Calculated properties

r²SCAN gives SrPdTe in P-6m2 a mean density of states in a window of roughly ±0.2 eV centred on EF of 0.136 states/eV per atom.

PET-MAD-S 1.6+D3(BJ) (machine-learned potential) gives Al3B2As5 in No. 44 (+1.5% biaxial strain in the (100) plane) a min. optical phonon freq. at Γ (imag. as negative) of 86.21 cm⁻¹.

MACE-MPA-0 (machine-learned potential) gives TaNb2Sb3 in I41md an E_f of -0.06 eV per atom.

r²SCAN gives AlIn3Te4 in Pm-3m an average volume per atom of 29.0 A^3/atom.